First-principles data

We ran RPBE on r2SCAN geometries on Ag dissolved in hexagonal dipalladium silicide (space group P-62m) (element-rich limits at μ_i = μ_i(pure element) or where a vacancy formation energy reaches zero, other compounds neglected) (remark: the same calculation in r2SCAN missed its lab check) and found that its equilibrium activation energy Q for diffusion via Pd vacancies in the Pd-rich limit, measured from its lowest-energy site is 3.72 eV and its equilibrium activation energy for diffusion by the Pd vacancy mechanism, relative to its most stable site (Si-rich limit) is 1.54 eV.